the (0001) Hf₂Pb₂C surface in R3̄m, No. 166 was studied in vdW-DF-cx, where its surface energy σ equals 0.38 J m⁻².
Within PBEsol, the (2 1 0) ordered Ti₃In₀.₅Ga₀.₅ surface in Pm3̄, No. 200 is found to have a surface energy σ of 2.03 J m⁻².
Within r2SCAN, the (0 0 1) MgP₂O₆ surface in C2/c, No. 15 is found to have a surface energy σ of 0.97 J m⁻².
Within r2SCAN, the (1 1 2) Ni₂MnGa surface in I4/mmm, No. 139 is found to have a surface energy σ of 1.68 J m⁻².